## PbH3Br in Cmc21
r2SCAN-L results
remark: doubtful: it includes the strain energy of another functional's geometry
formation energy: 0.10 eV/atom